formula	symmetry	system	theory	remark	result	expt.
Pb3Sn3SeTe5(110) slab	P2/m	7.7 Å thick layer	PBEsol	-	E_vac − E_CBM 4.27 eV	-
fluorite-type PtAl2	-	Hg replacing Al, 1 of 16 replaced	LAK	doubtful: it includes the strain energy of another functional's geometry	substitutional energy 2.59 eV	-
manganese silicide MnSi2	I4/mmm	-	HSE12s	-	density of electronic states g(E) within roughly 0.4 eV on either side of the Fermi level 0.259 states/eV per atom; electron spin polarization in an energy window around EF -3.51 %; largest single-site spin moment (m_max) 2.699 Bohr magnetons	-
SrPdIn	P31m	-	PBEsol	-	cell length a 7.533 Å; unit-cell parameter c 4.400 Å	-
intermetallic Ta2Rh5Ni	Pbam	neutral Rh-site vacancy (site 3 of 3), 32-atom simulation cell, with respect to the elemental phases	PBEsol	-	defect formation enthalpy ΔHf 2.80 eV	-
Ba2HgAsSb	P2_1/m	-	PBEsol	-	K0 27 GPa	-
L12 Au3Cu	-	Ge replacing Cu, 1 of 8 replaced	r²SCAN	-	density of electronic states g(E) within roughly 0.4 eV on either side of the Fermi level 0.309 states/eV per atom	-
Pd2CuSn	P4/mmm	neutral Cu-on-Sn antisite, 32-atom cell, from the pure elements	PBEsol	-	defect formation enthalpy ΔHf 0.64 eV	-
cubic perovskite BaMoO3	-	Se replacing Mo, 12.5% Se substitution	rev-vdW-DF2	-	density of electronic states g(E) within roughly 0.4 eV on either side of the Fermi level 0.386 states/eV per atom	-
scandium niobium cobalt antimonide ScNbCo2Sb2	Pmn2_1	(010) slab, 8.4 Å thick layer	LDA	doubtful: it includes the strain energy of another functional's geometry	surface formation energy 2.36 J/m2	-
intermetallic Hf2FeCo3Ni3	P1	-	PBEsol	-	density of electronic states g(E) within roughly 0.4 eV on either side of the Fermi level 1.213 states/eV per atom; electron spin polarization in an energy window around EF -34.04 %; largest single-site spin moment (m_max) 1.878 Bohr magnetons; alloy formation enthalpy from the C2/m parent compounds Hf2FeCo6 and Hf2FeNi6 14.52 meV atom⁻¹	-
intermetallic TiRhCoSn(110) slab	F-43m	4.4 Å thick layer	GAM	not the ground state	E_vac − EF 3.90 eV	-
silver thallium telluride AgTl3Te2	P2_1/c	(010) slab, 11.1 Å thick layer	r²SCAN	-	E_vac − E_CBM 3.68 eV	-
Sc8CAs3S3	R-3m	Ge replacing As, 1 of 6 replaced	vdW-DF-cx	-	density of electronic states g(E) within roughly 0.4 eV on either side of the Fermi level 0.522 states/eV per atom	-
lead tin sulfide PbSn4S5	I4	(100) slab, 9.1 Å thick layer	HSE06	-	E_vac − E_CBM 3.26 eV	-
indium gallium antimonide InGaSb2	Pmc2_1	(110) slab, 11.6 Å thick layer	HSE06	-	calculated minimum direct energy gap 1.196 eV	bulk Ga0.5In0.5Sb (alloy, F-43m): band gap 0.34 eV
TiNb3C2N2	I4/mmm	Sb replacing Nb (next to 2 C and 4 N), 1 of 12 replaced	r²SCAN	-	density of electronic states g(E) within roughly 0.4 eV on either side of the Fermi level 0.375 states/eV per atom	-
CsLiHgF6	P312	(11-20) surface, 5.5 Å film	PBEsol	-	average distance from each atom to its closest neighbor 2.008 Å; extent of the slab's atomic coordinates along the surface normal 5.368 Å; shortest interatomic distance 1.770 Å	-
Sc4Au3In	R-3m	neutral Sc-on-Au antisite (8-fold site), 32-atom cell	HSE06	-	density of electronic states g(E) within roughly 0.4 eV on either side of the Fermi level 0.566 states/eV per atom	-
intermetallic FeCo3Pd2(11-20) slab	P3m1	3.9 Å thick layer	PBEsol	-	average distance from each atom to its closest neighbor 2.390 Å; extent of the slab's atomic coordinates along the surface normal 2.793 Å; shortest interatomic distance 2.221 Å	-
intermetallic Co6PtNi2Al3	P-1	-	r²SCAN	-	density of electronic states g(E) within roughly 0.4 eV on either side of the Fermi level 0.796 states/eV per atom; electron spin polarization in an energy window around EF -60.06 %; largest single-site spin moment (m_max) 1.898 Bohr magnetons	-
LaAgSeTe(11-20) slab	R-3m	11.8 Å thick layer	PBEsol	-	calculated minimum direct energy gap 1.562 eV	-
Sr2V2O7	-	(110) film, about 12 Å thick (on the ordered crystal's own axes), with Se for the outermost O	HSE06	-	ionization potential (IP) 6.94 eV	-
intermetallic MgGa2Al2	I4/mmm	-	r²SCAN	-	cell length a 4.105 Å; unit-cell parameter c 11.03 Å; density 3.890 g/cm³; average distance from each atom to its closest neighbor 2.616 Å; shortest interatomic distance 2.392 Å	-